Simulation summary

[r2SCAN meta-GGA] CsCl-type HfCo, (110) facet, 13.2 Å thick film (remark: not the ground state; doubtful): density of states within about 0.2 eV of the Fermi level = 0.502 states/eV per atom, spin polarisation near the Fermi level = 20.61 %, largest spin moment on one atom = 1.322 μB
[WC] CaCd3, (111)-oriented film, slab thickness of about 13 Å (remark: doubtful): density of states within about 0.2 eV of the Fermi level = 0.520 states/eV per atom
[WC] 2H-tantalum(IV) sulfide, freestanding sheet, 4-layer stack: density of states within about 0.2 eV of the Fermi level = 0.737 states/eV per atom
[GGA-PBE] monoclinic HfTiSi2 (#11), (010) facet, 9.3 Å thick film: density of states within about 0.2 eV of the Fermi level = 0.486 states/eV per atom
[RPBE] tetragonal CuSnAs2 (#122), (110) facet, 4.1 Å thick film: density of states within about 0.2 eV of the Fermi level = 0.732 states/eV per atom
[WC] hexagonal CoCu (#187), (11-20) facet, 6.1 Å thick film: density of states within about 0.2 eV of the Fermi level = 1.123 states/eV per atom, spin polarisation near the Fermi level = -71.81 %, largest spin moment on one atom = 1.859 μB
[GGA-PBEsol] tetragonal HfZrNbN3 (#107): density of states within about 0.2 eV of the Fermi level = 0.375 states/eV per atom
[GGA-PBEsol] orthorhombic YNiSi3 (#65), (100) facet, 7.8 Å thick film: density of states within about 0.2 eV of the Fermi level = 0.462 states/eV per atom